Q: What does optB88-vdW//r²SCAN+rVV10 give for the reaction O-H* + Hf(NMe2)4 → O-Hf(NMe2)3* + HNMe2 (Hf(NMe2)4 = tetrakis(dimethylamido)hafnium) at a full inhibitor layer of trimethoxy(phenyl)silane (bound by SiPh(OMe)3 + H* → SiC8H11O2* + CH4O; 2.1 per nm²), less one molecule per cell, on amorphous SiO₂ with 4.1×10¹⁴ OH/cm² (cell footprint 1.45 nm²) (remark: not checked against measurements; a higher saddle may lie on the way; an unconfirmed saddle; one patch of a glass that a learned potential made; the reference layer relaxed to a lower form; the slab has a lower form)?
A: The ΔETS (vs. separated reactants) is -1.17 eV and the activation barrier relative to the adsorbed state is 0.19 eV.

Task: estimate the optB88-vdW//r²SCAN+rVV10 result for the reaction Ru(chd)(CO)3 → RuC8H7O2* + H* + CO* (in which further bonds part too; Ru(chd)(CO)3 = tricarbonyl(1,3-cyclohexadiene)ruthenium) on bare Cu(111) (0.88 nm² cell) (remark: r2SCAN+rVV10 missed its lab check on barriers).
Answer: ΔETS (vs. separated reactants) 0.67 eV